Compound; Symmetry; Case; Theory; Remark; Spin-up minus spin-down electron count in the atom's Voronoi cell [electrons]; Integrated s spin density inside the atomic PAW sphere [electrons]; Local p-channel spin population (PAW-sphere projection) [electrons]; d-orbital spin population in the atom's PAW sphere [electrons]
monoclinic HfO2; P21/c; F on O's site next to interstitial H, charge -1, spin 1/2, on the O site with 3 Hf at a mean 2.08 Å, about C1 symmetry, nucleus: Hf with 7 O at 2.07 to 2.30 Å, 3.25 Å from the atom with the most spin; HSE; this charge is never the stable one; 0.205; 0.001; 0.003; 0.174